Computed values

We ran r²SCAN on neutral V<sub>O</sub> in Zr<sub>3</sub>SnO<sub>8</sub> (P-43m) (O-rich growth conditions) and found that its formation enthalpy is 3.8 eV.
When neutral V<sub>O</sub> in potassium beryllium phosphate (KBePO<sub>4</sub>) (Pna2<sub>1</sub>) (O-rich growth conditions) is calculated with r²SCAN, the formation enthalpy is 5.1 eV.
We ran r²SCAN+rVV10 on neutral V<sub>Cd</sub> in ordered CdSe<sub>0.8</sub>S<sub>0.2</sub> (Cmc2<sub>1</sub>) (Cd-rich growth conditions) and found that its formation enthalpy is 3.8 eV.
We ran r²SCAN on neutral V<sub>O</sub> in distrontium iridium tetroxide (Sr<sub>2</sub>IrO<sub>4</sub>) (I4/mmm) (O-rich growth conditions) and found that its formation enthalpy is 2.6 eV.
When neutral V<sub>N</sub> in LuTaN<sub>2</sub> (P6<sub>3</sub>/mmc) (N-rich growth conditions) is calculated with r²SCAN, the formation enthalpy is 4.6 eV.
When neutral V<sub>Zn</sub> in ZnAl<sub>4</sub>As<sub>4</sub>Se (R3m) (Zn-rich growth conditions) is calculated with r²SCAN+rVV10, the formation enthalpy is 2.7 eV.
We ran r²SCAN on neutral V<sub>N</sub> in Mg<sub>7</sub>SiN<sub>6</sub> (Ibam) (N-rich growth conditions) and found that its formation enthalpy is 3.9 eV.
We ran r²SCAN+U on neutral V<sub>Ti</sub> in MgMnTi<sub>2</sub>O<sub>6</sub> (R3) (Ti-rich growth conditions) and found that its formation enthalpy is 9.6 eV.